Calculated properties

r2SCAN molecular dynamics run on bare TiN(100), recoil ejection of N from the surface, kick 25° from the outward normal at a random open azimuth to the N atom, which has 5 N-Ti bonds to the surface and is outermost, 0.71 nm² cell at 0 K, one trajectory after a recoil of 11.89 eV finished: ΔE_pot at 53.1 fs = 8.66 eV, ΔE_pot at 69.18 fs = 9.04 eV
r2SCAN+rVV10 run on gaseous imidazole, C atom (bonded to H, C and N; the lower in binding energy of 2 such), isolated molecule finished: C–H bond length = 1.08 Å, interatomic distance between bonded C atoms = 1.37 Å, C–N bond length = 1.37 Å
rev-vdW-DF2 run on surface-bound CH3CHCH on silicon-terminated C54-TiSi2(111) finished: closest C(ads)–Si(surf) contact = 1.81 Å, closest C(ads)–Ti(surf) contact = 2.27 Å, longest C–H bond in the adsorbed species = 1.11 Å, max. C-C bond length (adsorbate) = 1.52 Å
DD-RSH-CAM run on HfZrO4 in Cmmm, interstitial Na atom (remark: this charge state isn't settled) finished: nearest-neighbour Na–O distance, charge state +1 = 2.02 Å, nearest-neighbour Na–O distance, charge state -1 = 2.02 Å
harmonic transition-state theory on optB88-vdW//rev-vdW-DF2 run on decomposition of adsorbed CHCO to adsorbed CH and adsorbed CO on the Ir(211) surface (remark: the same calculation in rev-vdW-DF2 missed its lab check on barriers) finished: log10 k_fwd (s⁻¹) at 200 °C = 9.6, log10 k_fwd (s⁻¹) at 300 °C = 10.4, log10 k_fwd (s⁻¹) at 400 °C = 10.9, log10 of the reverse reaction rate per site in s⁻¹ at unit coverages and 300 °C = -1.7
LDA on r2SCAN geometries run on Os in P63/mmc, slip by 1/3[-1-123] on (11-22) (remark: not checked against measurements) finished: γ_us (normal and lateral relaxation) = 3069 mJ/m²
r2SCAN ΔSCF on r2SCAN+rVV10 geometries run on clean Si(100)-p(2×2) surface with asymmetric dimers, Si atom (in ClSi; bonded to Cl, and to 3 Si of the surface) of reacted SiCl2 (split into ClSi (on Si) and Cl (on Si)), coverage 0.85 per nm² (remark: its lab check passed, but had no case like this; other products may be lower) finished: Si 2p3/2 binding energy (referenced to the vacuum level of the adsorbate-free surface, calibrated to one measured line) = 105.56 eV, ΔBE(Si 2p3/2) vs. the substrate peak = 1.31 eV, initial-state contribution to the substrate-referenced silicon 2p3/2 binding-energy shift = 1.32 eV, final-state (screening) contribution to the Si 2p3/2 binding energy shift from the substrate line = -0.01 eV
PBEsol ΔSCF on r2SCAN+rVV10 geometries run on amorphous SiO2 with 4.1 OH per nm², C atom (in C4H10Al; bonded to 2 H, C and Al; one of 2 alike) of reacted AlEt3 (split into C4H10Al (on O) and C2H5 (on Si)), coverage 0.69 per nm² (remark: its lab check passed, but had no case like this; one small patch, and a learned potential made the glass; the surface is metastable, as it has a lower form; other products may be lower) finished: C 1s binding energy (referenced to the vacuum level of the adsorbate-free surface, calibrated to one measured line) = 289.35 eV